Relaxed structures from a DFT study of In at the (11-21)[1-100] symmetric tilt grain boundary in hcp Ru

They can include metastable forms and reference structures, such as a clean host or a free molecule. Learned potentials proposed many of the starting structures, and made any amorphous part.

A periodic cell (InRu159), relaxed in r2SCAN with the first 28 atoms held:
160
Lattice="9.3673 0 0 -4.6836 8.9433 0 0 0 25.8807" pbc="T T T"
Ru 2.342 2.517 0
Ru 7.025 2.517 0
Ru 0 6.989 0
Ru 4.684 6.989 0
Ru 1.033 0.376 0.723
Ru 5.717 0.376 0.723
Ru -1.309 4.848 0.723
Ru 3.375 4.848 0.723
Ru 0.158 2.822 1.337
Ru 4.842 2.822 1.337
Ru -2.184 7.294 1.337
Ru 2.5 7.294 1.337
Ru 3.35 0.806 1.944
Ru 8.034 0.806 1.944
Ru 1.008 5.278 1.944
Ru 5.692 5.278 1.944
Ru 1.333 0.806 23.937
Ru 6.017 0.806 23.937
Ru -1.008 5.278 23.937
Ru 3.675 5.278 23.937
Ru -0.158 2.822 24.543
Ru 4.526 2.822 24.543
Ru -2.5 7.294 24.543
Ru 2.184 7.294 24.543
Ru 3.65 0.376 25.157
Ru 8.334 0.376 25.157
Ru 1.309 4.848 25.157
Ru 5.992 4.848 25.157
Ru 2.498 3.23 2.604
Ru 7.182 3.23 2.603
Ru 0.157 7.703 2.606
Ru 4.84 7.703 2.604
Ru 0.973 1.204 3.247
Ru 5.657 1.206 3.245
Ru -1.369 5.677 3.244
Ru 3.314 5.678 3.244
Ru 0.191 3.659 3.882
Ru 4.873 3.661 3.883
Ru -2.152 8.132 3.88
Ru 2.532 8.131 3.883
Ru 3.31 1.63 4.532
Ru 7.995 1.632 4.533
Ru 0.968 6.102 4.534
Ru 5.653 6.103 4.534
Ru 2.53 4.075 5.182
Ru 7.214 4.074 5.184
Ru 0.188 8.546 5.181
Ru 4.87 8.548 5.18
Ru 0.972 2.047 5.825
Ru 5.658 2.042 5.827
Ru -1.37 6.518 5.825
Ru 3.316 6.52 5.825
Ru 2.53 0.016 6.472
Ru 7.211 0.016 6.458
Ru 0.188 4.482 6.466
Ru 4.87 4.484 6.46
Ru 3.319 2.461 7.098
Ru 8.001 2.452 7.102
Ru 0.976 6.918 7.099
Ru 5.655 6.925 7.095
Ru 0.19 0.425 7.745
Ru 4.872 0.422 7.742
Ru -2.149 4.886 7.745
Ru 2.531 4.901 7.74
Ru 0.976 2.863 8.401
Ru 5.656 2.875 8.388
Ru -1.372 7.327 8.392
Ru 3.308 7.333 8.401
Ru 2.536 0.822 8.991
Ru 0.188 5.317 9.03
Ru 4.886 5.328 9.038
Ru 7.205 0.832 9.067
Ru -1.349 3.289 9.692
Ru 3.343 3.342 9.665
Ru 0.975 7.749 9.685
Ru -3.699 7.768 9.671
Ru 0.128 1.238 10.301
Ru 4.892 1.244 10.287
Ru -2.192 5.722 10.324
Ru 2.511 5.718 10.352
Ru 0.953 3.749 10.939
Ru 5.687 3.672 10.976
Ru -1.337 8.09 11.008
Ru 3.337 8.142 11.004
In 2.47 1.684 11.647
Ru 7.184 1.669 11.595
Ru 0.154 6.136 11.605
Ru 4.868 6.167 11.563
Ru -1.288 4.108 12.244
Ru -3.69 8.515 12.239
Ru 1.028 8.574 12.207
Ru 3.511 4.208 12.309
Ru -0.126 1.943 13.031
Ru 4.738 1.946 12.957
Ru -2.346 6.421 12.955
Ru 2.265 6.445 12.992
Ru 1.305 4.05 13.623
Ru 5.98 4.083 13.654
Ru -1.033 8.541 13.685
Ru 3.634 8.536 13.693
Ru 2.155 1.602 14.336
Ru 6.88 1.63 14.28
Ru -0.142 6.091 14.275
Ru 4.506 6.071 14.262
Ru 3.669 3.634 14.899
Ru -0.994 3.651 14.919
Ru -3.363 8.099 14.899
Ru 1.321 8.12 14.909
Ru 2.169 5.688 15.545
Ru -0.165 1.214 15.571
Ru 4.506 1.221 15.568
Ru -2.516 5.69 15.557
Ru 6.049 3.243 16.19
Ru 1.359 3.259 16.203
Ru -0.981 7.715 16.196
Ru 3.703 7.708 16.197
Ru 2.146 0.797 16.837
Ru 6.827 0.8 16.847
Ru -0.196 5.269 16.842
Ru 4.489 5.261 16.829
Ru -0.975 2.829 17.493
Ru 3.711 2.83 17.497
Ru -3.318 7.3 17.491
Ru 1.37 7.3 17.486
Ru -0.194 0.386 18.143
Ru 4.493 0.386 18.137
Ru -2.534 4.861 18.136
Ru 2.152 4.86 18.141
Ru 1.367 2.421 18.78
Ru 6.049 2.423 18.782
Ru -0.977 6.894 18.782
Ru 3.708 6.891 18.781
Ru -0.188 4.457 19.418
Ru 4.497 4.456 19.416
Ru -2.529 8.927 19.422
Ru 2.154 8.927 19.418
Ru -0.975 2.022 20.056
Ru 3.708 2.02 20.054
Ru -3.317 6.492 20.053
Ru 1.366 6.493 20.055
Ru 2.153 4.054 20.697
Ru 6.837 4.053 20.698
Ru -0.189 8.525 20.699
Ru 4.495 8.524 20.697
Ru 1.371 1.614 21.348
Ru 6.056 1.613 21.347
Ru -0.97 6.086 21.347
Ru 3.713 6.085 21.347
Ru -0.191 3.646 21.999
Ru 4.493 3.645 21.998
Ru -2.533 8.117 21.999
Ru 2.151 8.117 21.999
Ru 3.709 1.196 22.636
Ru 8.392 1.194 22.636
Ru 1.367 5.666 22.636
Ru 6.051 5.666 22.636
Ru 2.184 3.223 23.276
Ru 6.868 3.223 23.276
Ru -0.157 7.694 23.276
Ru 4.526 7.694 23.277

A periodic cell (InRu159), relaxed in r2SCAN with the first 28 atoms held:
160
Lattice="9.3673 0 0 -4.6836 8.9433 0 0 0 25.8807" pbc="T T T"
Ru 2.342 2.517 0
Ru 7.025 2.517 0
Ru 0 6.989 0
Ru 4.684 6.989 0
Ru 1.033 0.376 0.723
Ru 5.717 0.376 0.723
Ru -1.309 4.848 0.723
Ru 3.375 4.848 0.723
Ru 0.158 2.822 1.337
Ru 4.842 2.822 1.337
Ru -2.184 7.294 1.337
Ru 2.5 7.294 1.337
Ru 3.35 0.806 1.944
Ru 8.034 0.806 1.944
Ru 1.008 5.278 1.944
Ru 5.692 5.278 1.944
Ru 1.333 0.806 23.937
Ru 6.017 0.806 23.937
Ru -1.008 5.278 23.937
Ru 3.675 5.278 23.937
Ru -0.158 2.822 24.543
Ru 4.526 2.822 24.543
Ru -2.5 7.294 24.543
Ru 2.184 7.294 24.543
Ru 3.65 0.376 25.157
Ru 8.334 0.376 25.157
Ru 1.309 4.848 25.157
Ru 5.992 4.848 25.157
Ru 2.496 3.223 2.604
Ru 7.179 3.224 2.604
Ru 0.154 7.695 2.604
Ru 4.837 7.695 2.604
Ru 0.971 1.195 3.246
Ru 5.654 1.195 3.247
Ru -1.371 5.665 3.245
Ru 3.313 5.665 3.245
Ru 0.185 3.644 3.883
Ru 4.87 3.648 3.882
Ru -2.156 8.118 3.88
Ru 2.528 8.117 3.882
Ru 3.307 1.612 4.535
Ru 7.99 1.613 4.53
Ru 0.965 6.084 4.533
Ru 5.65 6.085 4.534
Ru 2.524 4.053 5.182
Ru 7.21 4.051 5.181
Ru 0.183 8.523 5.183
Ru 4.865 8.525 5.183
Ru 0.968 2.022 5.823
Ru 5.65 2.019 5.824
Ru -1.374 6.492 5.825
Ru 3.308 6.491 5.827
Ru 0.181 4.458 6.459
Ru 4.862 4.453 6.463
Ru -2.164 8.932 6.462
Ru 2.522 8.932 6.462
Ru 3.308 2.424 7.096
Ru 7.99 2.425 7.113
Ru 0.966 6.89 7.101
Ru 5.651 6.891 7.096
Ru 0.184 0.387 7.737
Ru 4.862 0.382 7.741
Ru -2.16 4.869 7.745
Ru 2.524 4.859 7.749
Ru 0.962 2.828 8.392
Ru 5.651 2.826 8.389
Ru -1.379 7.308 8.39
Ru 3.307 7.295 8.392
Ru 7.21 0.785 9.044
Ru 0.182 5.268 9.043
Ru 4.87 5.273 9.038
Ru 2.527 0.794 9.052
Ru -1.374 3.225 9.634
Ru 3.328 3.239 9.713
Ru -3.723 7.728 9.677
Ru 0.975 7.723 9.666
Ru 0.155 1.217 10.317
Ru 4.845 1.198 10.313
Ru -2.204 5.729 10.307
Ru 2.493 5.692 10.326
Ru 1.042 3.625 10.944
Ru 5.631 3.598 10.944
Ru -1.349 8.098 11.012
Ru 3.351 8.098 10.988
Ru 0.216 6.149 11.544
Ru 2.49 1.604 11.633
Ru 7.186 1.556 11.649
Ru 4.859 6.068 11.587
Ru 3.369 4.075 12.226
Ru -3.675 8.54 12.193
Ru 1.027 8.541 12.223
In -1.257 4.082 12.284
Ru 0.095 1.881 12.908
Ru 4.707 1.935 12.906
Ru 2.323 6.421 12.971
Ru -2.423 6.486 13.01
Ru 5.879 4.109 13.638
Ru 1.348 4.093 13.699
Ru -1.023 8.589 13.671
Ru 3.627 8.584 13.655
Ru 2.199 1.672 14.324
Ru 6.867 1.691 14.307
Ru -0.141 6.141 14.264
Ru 4.536 6.168 14.286
Ru 3.672 3.697 14.895
Ru -3.346 8.154 14.903
Ru 1.332 8.161 14.894
Ru -0.99 3.682 14.963
Ru -0.152 1.254 15.556
Ru 4.54 1.263 15.56
Ru -2.504 5.735 15.551
Ru 2.171 5.742 15.569
Ru 1.358 3.291 16.21
Ru 6.052 3.295 16.202
Ru -0.97 7.769 16.192
Ru 3.71 7.767 16.197
Ru 2.155 0.836 16.843
Ru 6.839 0.839 16.837
Ru -0.186 5.326 16.847
Ru 4.495 5.308 16.832
Ru -0.964 2.872 17.484
Ru 3.721 2.87 17.494
Ru -3.307 7.333 17.483
Ru 1.375 7.338 17.491
Ru -0.183 0.423 18.138
Ru 4.499 0.424 18.138
Ru -2.529 4.895 18.143
Ru 2.158 4.893 18.143
Ru 1.374 2.453 18.786
Ru 6.056 2.453 18.78
Ru -0.971 6.927 18.784
Ru 3.716 6.926 18.782
Ru 2.16 0.011 19.419
Ru 6.845 0.013 19.419
Ru -0.183 4.483 19.42
Ru 4.502 4.485 19.42
Ru -0.97 2.045 20.059
Ru 3.713 2.046 20.054
Ru -3.313 6.518 20.054
Ru 1.371 6.519 20.054
Ru 2.157 4.076 20.699
Ru 6.841 4.074 20.697
Ru -0.184 8.547 20.699
Ru 4.499 8.546 20.697
Ru 1.375 1.631 21.346
Ru 6.059 1.632 21.347
Ru -0.967 6.104 21.347
Ru 3.717 6.104 21.347
Ru -0.189 3.66 22
Ru 4.495 3.658 21.999
Ru -2.531 8.132 21.998
Ru 2.153 8.132 21.998
Ru 3.712 1.206 22.637
Ru 8.395 1.206 22.636
Ru 1.371 5.677 22.637
Ru 6.053 5.677 22.636
Ru 2.185 3.23 23.277
Ru 6.868 3.23 23.277
Ru -0.158 7.701 23.277
Ru 4.527 7.7 23.277

A periodic cell (InRu159), relaxed in r2SCAN with the first 28 atoms held:
160
Lattice="9.3673 0 0 -4.6836 8.9433 0 0 0 25.8807" pbc="T T T"
Ru 2.342 2.517 0
Ru 7.025 2.517 0
Ru 0 6.989 0
Ru 4.684 6.989 0
Ru 1.033 0.376 0.723
Ru 5.717 0.376 0.723
Ru -1.309 4.848 0.723
Ru 3.375 4.848 0.723
Ru 0.158 2.822 1.337
Ru 4.842 2.822 1.337
Ru -2.184 7.294 1.337
Ru 2.5 7.294 1.337
Ru 3.35 0.806 1.944
Ru 8.034 0.806 1.944
Ru 1.008 5.278 1.944
Ru 5.692 5.278 1.944
Ru 1.333 0.806 23.937
Ru 6.017 0.806 23.937
Ru -1.008 5.278 23.937
Ru 3.675 5.278 23.937
Ru -0.158 2.822 24.543
Ru 4.526 2.822 24.543
Ru -2.5 7.294 24.543
Ru 2.184 7.294 24.543
Ru 3.65 0.376 25.157
Ru 8.334 0.376 25.157
Ru 1.309 4.848 25.157
Ru 5.992 4.848 25.157
Ru 2.497 3.233 2.604
Ru 7.182 3.234 2.603
Ru 0.156 7.707 2.603
Ru 4.839 7.705 2.604
Ru 0.971 1.21 3.244
Ru 5.654 1.209 3.246
Ru -1.37 5.682 3.246
Ru 3.312 5.681 3.246
Ru 0.189 3.664 3.879
Ru 4.872 3.666 3.881
Ru -2.154 8.139 3.884
Ru 2.532 8.138 3.884
Ru 3.31 1.641 4.532
Ru 7.992 1.639 4.532
Ru 0.967 6.11 4.53
Ru 5.65 6.109 4.532
Ru 2.529 4.086 5.185
Ru 7.211 4.082 5.185
Ru 0.185 8.559 5.181
Ru 4.87 8.555 5.179
Ru 0.968 2.056 5.833
Ru 5.655 2.057 5.822
Ru -1.372 6.528 5.825
Ru 3.31 6.524 5.834
Ru 2.526 0.029 6.461
Ru 7.208 0.021 6.463
Ru 0.181 4.504 6.455
Ru 4.865 4.495 6.462
Ru 3.312 2.47 7.107
Ru 7.998 2.469 7.101
Ru 0.974 6.943 7.088
Ru 5.652 6.93 7.097
Ru 0.189 0.431 7.742
Ru 4.874 0.432 7.747
Ru -2.157 4.918 7.736
Ru 2.527 4.905 7.759
Ru 0.971 2.869 8.345
Ru 5.661 2.872 8.413
Ru -1.384 7.369 8.391
Ru 3.314 7.356 8.392
Ru 2.531 0.855 9.049
Ru 4.871 5.326 9.049
Ru 0.177 5.379 9.009
Ru 7.218 0.844 9.051
Ru -1.402 3.303 9.647
Ru 3.364 3.291 9.673
Ru -3.695 7.776 9.667
Ru 0.974 7.769 9.694
Ru 0.149 1.209 10.326
Ru 4.848 1.265 10.334
Ru -2.187 5.75 10.333
Ru 2.538 5.804 10.317
In 1.021 3.695 11.016
Ru 5.698 3.696 10.989
Ru -1.347 8.182 10.978
Ru 3.347 8.168 11.012
Ru 2.566 1.607 11.629
Ru 7.222 1.687 11.567
Ru 0.094 6.236 11.606
Ru 4.868 6.183 11.574
Ru -3.649 8.601 12.239
Ru 1.077 8.626 12.246
Ru -1.311 4.115 12.271
Ru 3.56 4.174 12.351
Ru -0.08 1.911 13.032
Ru 4.655 1.942 12.998
Ru -2.367 6.438 12.959
Ru 2.269 6.415 12.965
Ru 5.963 4.06 13.64
Ru 1.352 4.027 13.706
Ru -1.019 8.529 13.674
Ru 3.632 8.506 13.677
Ru 2.183 1.582 14.285
Ru 6.877 1.605 14.271
Ru -0.152 6.055 14.261
Ru 4.501 6.061 14.274
Ru -0.986 3.624 14.914
Ru 3.672 3.617 14.92
Ru -3.354 8.088 14.898
Ru 1.323 8.093 14.897
Ru -2.515 5.668 15.543
Ru -0.168 1.192 15.567
Ru 4.518 1.198 15.573
Ru 2.174 5.681 15.562
Ru 1.365 3.228 16.198
Ru 6.058 3.227 16.199
Ru -0.977 7.69 16.185
Ru 3.71 7.692 16.201
Ru 2.152 0.781 16.84
Ru 6.834 0.779 16.837
Ru 4.495 5.247 16.839
Ru -0.195 5.255 16.843
Ru -0.971 2.812 17.491
Ru 3.717 2.81 17.502
Ru -3.311 7.285 17.486
Ru 1.37 7.285 17.491
Ru -0.186 0.371 18.141
Ru 4.495 0.369 18.138
Ru -2.529 4.846 18.136
Ru 2.154 4.845 18.139
Ru 1.37 2.408 18.784
Ru 6.054 2.409 18.779
Ru -0.974 6.88 18.782
Ru 3.711 6.88 18.782
Ru -0.183 4.444 19.416
Ru 4.5 4.445 19.418
Ru -2.526 8.915 19.417
Ru 2.158 8.916 19.417
Ru -0.972 2.011 20.055
Ru 3.711 2.01 20.054
Ru -3.315 6.483 20.052
Ru 1.369 6.483 20.054
Ru 2.155 4.044 20.699
Ru 6.838 4.044 20.697
Ru -0.186 8.516 20.698
Ru 4.497 8.515 20.699
Ru 1.373 1.605 21.349
Ru 6.058 1.606 21.348
Ru -0.968 6.077 21.346
Ru 3.715 6.078 21.347
Ru -0.189 3.639 21.999
Ru 4.495 3.639 21.999
Ru -2.53 8.11 21.998
Ru 2.153 8.111 21.999
Ru 3.71 1.19 22.636
Ru 8.393 1.19 22.635
Ru 1.368 5.662 22.636
Ru 6.052 5.662 22.635
Ru 2.186 3.22 23.276
Ru 6.869 3.22 23.276
Ru -0.156 7.691 23.275
Ru 4.527 7.692 23.275

A periodic cell (InRu159), relaxed in r2SCAN with the first 28 atoms held:
160
Lattice="9.3673 0 0 -4.6836 8.9433 0 0 0 25.8807" pbc="T T T"
Ru 2.342 2.517 0
Ru 7.025 2.517 0
Ru 0 6.989 0
Ru 4.684 6.989 0
Ru 1.033 0.376 0.723
Ru 5.717 0.376 0.723
Ru -1.309 4.848 0.723
Ru 3.375 4.848 0.723
Ru 0.158 2.822 1.337
Ru 4.842 2.822 1.337
Ru -2.184 7.294 1.337
Ru 2.5 7.294 1.337
Ru 3.35 0.806 1.944
Ru 8.034 0.806 1.944
Ru 1.008 5.278 1.944
Ru 5.692 5.278 1.944
Ru 1.333 0.806 23.937
Ru 6.017 0.806 23.937
Ru -1.008 5.278 23.937
Ru 3.675 5.278 23.937
Ru -0.158 2.822 24.543
Ru 4.526 2.822 24.543
Ru -2.5 7.294 24.543
Ru 2.184 7.294 24.543
Ru 3.65 0.376 25.157
Ru 8.334 0.376 25.157
Ru 1.309 4.848 25.157
Ru 5.992 4.848 25.157
Ru 2.498 3.227 2.603
Ru 7.181 3.227 2.604
Ru 0.156 7.699 2.603
Ru 4.839 7.698 2.603
Ru 0.974 1.2 3.243
Ru 5.657 1.199 3.244
Ru -1.369 5.671 3.244
Ru 3.314 5.671 3.244
Ru 0.19 3.653 3.88
Ru 4.874 3.652 3.881
Ru -2.151 8.124 3.883
Ru 2.533 8.126 3.882
Ru 3.312 1.623 4.533
Ru 7.997 1.621 4.534
Ru 0.971 6.094 4.532
Ru 5.654 6.093 4.533
Ru 2.53 4.064 5.183
Ru 7.215 4.064 5.182
Ru 0.189 8.535 5.183
Ru 4.873 8.534 5.178
Ru 0.973 2.03 5.822
Ru 5.659 2.033 5.825
Ru -1.368 6.504 5.827
Ru 3.317 6.505 5.826
Ru 2.53 -0.001 6.458
Ru 7.213 0.001 6.462
Ru 0.186 4.472 6.46
Ru 4.871 4.47 6.462
Ru 3.319 2.432 7.098
Ru 8 2.438 7.097
Ru 0.978 6.911 7.096
Ru 5.661 6.91 7.096
Ru 4.88 0.406 7.739
Ru -2.149 4.875 7.747
Ru 2.534 4.876 7.737
Ru 0.198 0.409 7.751
Ru 5.66 2.844 8.394
Ru 0.975 2.859 8.384
Ru -1.365 7.315 8.389
Ru 3.316 7.317 8.389
Ru 2.535 0.812 9.043
Ru 7.228 0.817 9.043
Ru 0.194 5.3 9.038
Ru 4.881 5.287 9.041
Ru -1.361 3.27 9.689
Ru 3.321 3.273 9.675
Ru -3.703 7.729 9.686
Ru 0.987 7.739 9.688
Ru 0.174 1.226 10.263
Ru 4.842 1.237 10.34
Ru -2.179 5.714 10.312
Ru 2.508 5.723 10.317
Ru 1.035 3.692 10.954
Ru 5.696 3.671 10.984
Ru -1.317 8.112 10.978
Ru 3.36 8.139 10.982
Ru 2.567 1.613 11.553
Ru 7.13 1.634 11.578
Ru 0.195 6.099 11.613
Ru 4.836 6.103 11.597
Ru -1.353 4.144 12.182
Ru 3.364 4.083 12.199
Ru -3.624 8.526 12.24
Ru 1.05 8.55 12.246
In -0.001 1.966 12.941
Ru 4.682 1.958 12.94
Ru 2.383 6.424 12.912
Ru -2.38 6.424 12.962
Ru 3.62 8.526 13.64
Ru -1.054 8.552 13.634
Ru 1.348 4.148 13.697
Ru 5.998 4.086 13.68
Ru 2.235 1.636 14.301
Ru 6.798 1.614 14.326
Ru -0.2 6.102 14.272
Ru 4.527 6.106 14.286
Ru -1.038 3.694 14.925
Ru 3.668 3.673 14.897
Ru -3.362 8.141 14.898
Ru 1.316 8.114 14.902
Ru 4.523 1.238 15.54
Ru -0.176 1.228 15.618
Ru -2.509 5.724 15.563
Ru 2.178 5.715 15.569
Ru 1.359 3.272 16.191
Ru 6.045 3.276 16.205
Ru -0.988 7.741 16.194
Ru 3.7 7.731 16.196
Ru 2.137 0.818 16.837
Ru 6.83 0.812 16.837
Ru -0.197 5.301 16.842
Ru 4.484 5.287 16.84
Ru 3.706 2.844 17.486
Ru -0.978 2.861 17.496
Ru -3.319 7.319 17.491
Ru 1.362 7.316 17.491
Ru -0.199 0.41 18.129
Ru 4.486 0.407 18.142
Ru -2.536 4.878 18.143
Ru 2.148 4.875 18.133
Ru 1.366 2.439 18.783
Ru 6.047 2.434 18.782
Ru -0.98 6.913 18.784
Ru 3.705 6.912 18.785
Ru 2.153 0.001 19.418
Ru -0.188 4.471 19.421
Ru 4.494 4.469 19.418
Ru 2.152 8.942 19.422
Ru -0.976 2.032 20.058
Ru 3.706 2.034 20.055
Ru -3.32 6.507 20.054
Ru 1.366 6.505 20.053
Ru 2.15 4.065 20.698
Ru 6.835 4.065 20.698
Ru -0.191 8.536 20.698
Ru 4.492 8.535 20.703
Ru 1.369 1.622 21.345
Ru 6.054 1.624 21.348
Ru -0.972 6.095 21.348
Ru 3.712 6.093 21.347
Ru -0.192 3.652 21.999
Ru 4.492 3.651 21.999
Ru -2.534 8.125 21.998
Ru 2.149 8.124 21.996
Ru 3.709 1.2 22.637
Ru 8.392 1.201 22.637
Ru 1.367 5.672 22.637
Ru 6.051 5.672 22.637
Ru 2.184 3.227 23.276
Ru 6.866 3.227 23.277
Ru -0.158 7.698 23.277
Ru 4.525 7.697 23.277

A periodic cell (InRu159), relaxed in r2SCAN with the first 28 atoms held:
160
Lattice="9.3673 0 0 -4.6836 8.9433 0 0 0 25.8807" pbc="T T T"
Ru 2.342 2.517 0
Ru 7.025 2.517 0
Ru 0 6.989 0
Ru 4.684 6.989 0
Ru 1.033 0.376 0.723
Ru 5.717 0.376 0.723
Ru -1.309 4.848 0.723
Ru 3.375 4.848 0.723
Ru 0.158 2.822 1.337
Ru 4.842 2.822 1.337
Ru -2.184 7.294 1.337
Ru 2.5 7.294 1.337
Ru 3.35 0.806 1.944
Ru 8.034 0.806 1.944
Ru 1.008 5.278 1.944
Ru 5.692 5.278 1.944
Ru 1.333 0.806 23.937
Ru 6.017 0.806 23.937
Ru -1.008 5.278 23.937
Ru 3.675 5.278 23.937
Ru -0.158 2.822 24.543
Ru 4.526 2.822 24.543
Ru -2.5 7.294 24.543
Ru 2.184 7.294 24.543
Ru 3.65 0.376 25.157
Ru 8.334 0.376 25.157
Ru 1.309 4.848 25.157
Ru 5.992 4.848 25.157
Ru 2.498 3.23 2.605
Ru 7.182 3.229 2.603
Ru 0.157 7.7 2.604
Ru 4.84 7.701 2.603
Ru 0.972 1.202 3.241
Ru 5.657 1.203 3.243
Ru -1.369 5.676 3.246
Ru 3.315 5.675 3.246
Ru 0.189 3.656 3.879
Ru 4.873 3.658 3.881
Ru -2.151 8.13 3.881
Ru 2.532 8.132 3.88
Ru 3.311 1.625 4.535
Ru 7.993 1.631 4.534
Ru 0.969 6.103 4.53
Ru 5.652 6.1 4.53
Ru 2.53 4.072 5.182
Ru 7.215 4.07 5.187
Ru 0.187 8.546 5.181
Ru 4.874 8.543 5.192
Ru 0.973 2.048 5.823
Ru 5.658 2.043 5.825
Ru -1.37 6.507 5.83
Ru 3.314 6.516 5.827
Ru 2.525 0.012 6.465
Ru 7.211 0.014 6.463
Ru 0.181 4.489 6.452
Ru 4.87 4.474 6.462
Ru 7.999 2.443 7.109
Ru 3.317 2.453 7.096
Ru 0.976 6.917 7.102
Ru 5.656 6.914 7.102
Ru 0.182 0.402 7.704
Ru -2.158 4.893 7.735
Ru 2.543 4.904 7.742
Ru 4.872 0.406 7.758
Ru 0.988 2.915 8.352
Ru 5.65 2.863 8.393
Ru -1.368 7.318 8.396
Ru 3.314 7.324 8.402
Ru 2.578 0.818 9.018
Ru 7.177 0.82 9.024
Ru 4.865 5.29 9.044
Ru 0.2 5.289 9.059
Ru -1.397 3.344 9.671
Ru 3.305 3.279 9.693
Ru -3.693 7.681 9.692
Ru 0.982 7.744 9.698
Ru 4.832 1.25 10.333
Ru -2.182 5.723 10.337
Ru 2.515 5.72 10.327
In 0.171 1.257 10.358
Ru 5.68 3.685 10.987
Ru 1.044 3.751 11.017
Ru -1.343 8.138 10.981
Ru 3.311 8.069 11.028
Ru 2.57 1.629 11.636
Ru 0.146 6.149 11.614
Ru 4.863 6.139 11.621
Ru 7.088 1.691 11.651
Ru -1.296 4.11 12.218
Ru 3.384 4.107 12.231
Ru 1.045 8.564 12.246
Ru -3.582 8.551 12.324
Ru 4.744 1.963 12.902
Ru -2.31 6.404 12.948
Ru -0.124 1.954 13.05
Ru 2.32 6.418 12.963
Ru 1.293 4.067 13.655
Ru 5.999 4.094 13.674
Ru 3.629 8.529 13.679
Ru -1.058 8.576 13.651
Ru 2.122 1.616 14.285
Ru 6.876 1.631 14.301
Ru -0.157 6.108 14.291
Ru 4.508 6.092 14.293
Ru 3.666 3.63 14.879
Ru -1.014 3.657 14.919
Ru -3.356 8.107 14.908
Ru 1.327 8.124 14.907
Ru 2.183 5.689 15.547
Ru -0.16 1.228 15.566
Ru 4.501 1.226 15.563
Ru -2.504 5.697 15.572
Ru 1.364 3.258 16.204
Ru 6.04 3.251 16.193
Ru -0.983 7.727 16.196
Ru 3.699 7.725 16.203
Ru 2.146 0.799 16.833
Ru 6.818 0.802 16.846
Ru -0.194 5.279 16.844
Ru 4.486 5.273 16.835
Ru -0.975 2.833 17.49
Ru 3.708 2.837 17.491
Ru -3.319 7.304 17.497
Ru 1.369 7.303 17.488
Ru -0.195 0.392 18.146
Ru 4.49 0.394 18.133
Ru -2.535 4.864 18.138
Ru 2.152 4.863 18.14
Ru 1.364 2.426 18.78
Ru 6.048 2.428 18.783
Ru -0.978 6.9 18.782
Ru 3.707 6.896 18.783
Ru -0.188 4.461 19.419
Ru 4.496 4.46 19.418
Ru -2.532 8.932 19.42
Ru 2.154 8.931 19.417
Ru -0.977 2.026 20.057
Ru 3.708 2.024 20.052
Ru -3.318 6.496 20.056
Ru 1.365 6.497 20.054
Ru 2.152 4.057 20.698
Ru 6.836 4.057 20.698
Ru -0.19 8.529 20.699
Ru 4.493 8.528 20.699
Ru 1.37 1.617 21.348
Ru 6.054 1.616 21.346
Ru -0.97 6.088 21.347
Ru 3.712 6.087 21.348
Ru -0.192 3.648 21.999
Ru 4.492 3.647 21.998
Ru -2.533 8.12 21.998
Ru 2.15 8.118 21.999
Ru 3.709 1.197 22.636
Ru 8.392 1.196 22.637
Ru 1.367 5.668 22.636
Ru 6.051 5.669 22.636
Ru 2.184 3.224 23.276
Ru 6.867 3.224 23.276
Ru -0.158 7.695 23.276
Ru 4.526 7.696 23.276
